Crystal & Space group & System & Method & Result & lab value \\
\hline
BaO & P63/mmc & (10-10) surface, 7.8 Å film & PBEsol & electron affinity 1.10 eV & BaO (Fm-3m): electron affinity 1.3 eV \\
monoclinic Rh$_{4}$Sr$_{3}$Zn$_{2}$ & C2/m, monoclinic & (110) surface, t$_{film}$ = 8.0 Å & r²SCAN & DOS within ~0.2 eV of E$_{F}$ 0.760 states/eV per atom & - \\
hexagonal AlC$_{2}$Hf$_{4}$Sb & P$\bar{6}$m2, hexagonal & arsenic at the antimony position, substitution level 1/4 & r²SCAN & lattice parameter along the a axis 3.326 Å; unit-cell parameter c 13.93 Å; average bond length at the dopant site (12 nearest neighbors) 3.116 Å; volume change per atom -0.985 % & - \\
monoclinic AsMnS$_{4}$ & C2/m, monoclinic & - & PBEsol+DMFT & largest persistent d-electron local moment in the paramagnet 2.418 μB; largest instantaneous d-electron local moment 2.813 μB & - \\